rVV10 run on (100) UIr2Si2 surface in No. 129, 8.1 Å film (remark: not the ground state; doubtful: it includes the strain energy of another functional's geometry) finished: surface energy = 1.9 J/m2
r²SCAN+D4 run on (100) CdHg4Se4Te surface in No. 119, 8.8 Å film (remark: doubtful: it includes the strain energy of another functional's geometry) finished: surface energy = 0.3 J/m2
PET-OMat-S (machine-learned potential) run on (110) FeCo5 surface in No. 123, 6.9 Å film finished: surface energy = 2.6 J/m2
DFT (r2SCAN) run on (11-20) Ta2MoN3 surface in No. 187, 5.8 Å film finished: surface energy = 2.7 J/m2